DFT results

We ran RPBE on r2SCAN geometries on substitutional La on the vanadium site in vanadium aluminum carbide V₂AlC [#194] (remark: not checked against measurements) and found that its solution energy (against bulk La and bulk V) is 4.73 eV.
When the reaction Ti(cyclo[CCHCHCHCH])(CH3)2(Cp)* → Ti(CH3)2(Cp)* + cyclo[CCHCHCHCH]* on Si/Ti-terminated C54-TiSi2(131) (axes a < b < c) is calculated with rev-vdW-DF2 (remark: this method missed its lab check; an adsorbate's ring lies on the surface, and has nearly left its metal), the activation barrier from the adsorbed reactant is 0.96 eV.
We ran DFT-HSE06 on the C-S pair (C(N)–S(N)) in wurtzite AlN (charge-state-specific ground-state geometry) (remark: the pair may not be bound; not checked against measurements) and found that its lowest principal value of the elastic dipole (positive if it expands the crystal) (charge +2, Fermi level at the valence band top) is 4.5 eV, its middle principal value of the elastic dipole (positive if it expands the crystal) (charge +2, Fermi level at the valence band top) is 17.8 eV and its highest principal value of the elastic dipole (positive if it expands the crystal) (charge +2, Fermi level at the valence band top) is 31.4 eV.
When the reaction AsH3(g) → AsH2* + H* (dissociative adsorption; AsH2 goes to the In atom and H to the P atom) at two top atoms that face each other across a trough (bare In and bare P) on clean InP(110) (1.47 nm² cell) is calculated with transition-state theory on HSE06-D3(BJ)//r2SCAN+rVV10 (remark: r2SCAN+rVV10 missed its lab check on barriers), the log10 of the rate constant of crossing the barrier in s⁻¹ (from the adsorbed state, 400 °C) is 10.4, the log10 of the rate constant of crossing the barrier in s⁻¹ (from the adsorbed state, 550 °C) is 10.7 and the log10 of the rate constant of crossing the barrier in s⁻¹ (from the adsorbed state, 700 °C) is 11.0.